Computed values

| crystal | space group | functional | remark | energy of mixing from Ti6C2N and Ti6O2N in the P42/mnm structure [meV/atom] |
|---|---|---|---|---|
| Ti$_{12}$C$_3$ON$_2$ | No. 35 | r2SCAN meta-GGA | doubtful: the cell and its end members may not have kept one structure | -14.50 |